Computed values

orthorhombic CaH$_{2}$MgN$_{2}$ (Pnnm) | HSE06 hybrid DFT (remark: doubtful: the cell and its end members may not have kept one structure) | energy relative to the composition-weighted average of MgHN and CaHN in their Ama2 forms: 97.84 meV atom⁻¹
rhombohedral Al$_{2}$As$_{5}$BGa$_{2}$ (R3m), +1.5% equibiaxial strain in (10-10), other strain components zero | rev-vdW-DF2 (remark: doubtful: the gap is so narrow that the bands may be crossed or inverted) | calculated electronic band gap: 0.09 eV
Ba3AlO (Pm-3m) | PBEsol+D3(BJ) | volume: 29.9 Å³/atom
tetragonal Co$_{2}$MgSc$_{3}$ (P4/mmm) | DFT (PBEsol) | volume: 17.4 Å³/atom